Computed values

Task: estimate the rev-vdW-DF2 result for the reaction Ru(chd)* → Ru* + chd* on Ru(10-11) (chd: 1,3-cyclohexadiene) (remark: DFT didn't follow the whole path).
Answer: Ru-C distance in the transition state (breaking bond) 3.21 Å, magnitude of the transition state's imaginary frequency (rigid slab) 64 cm-1, net Bader charge on the adsorbate in the transition state -0.36 e and zero-point correction to the forward barrier -0.10 eV